compound, symmetry, theory, result
Ag3 P6 Si3 Sn2, I-43m, DFT (r2SCAN), mean electronic permittivity 20.53
B4 H16 Na1 Sc1, Cmcm, DFT (r2SCAN), mean electronic permittivity 2.50
C2H12N6O8S2Zn, I-42d, r2SCAN+rVV10 and r2SCAN, mean electronic permittivity 2.35
In1 Si1 Te3, P-31m, DFT (r2SCAN), mean electronic permittivity 11.00; mean static permittivity 17.3; mean polar phonon 17 meV; mean phonon 18 meV
ordered Hg0.5Cd0.5S, Pmn21, r2SCAN+rVV10 and r2SCAN, mean electronic permittivity 7.10